DFT results

| Compound | Space group | Functional | Volume [Å³ per atom] |
|---|---|---|---|
| Mg2LuSbO6 | R3, No. 146 | HSE06 | 11.5 |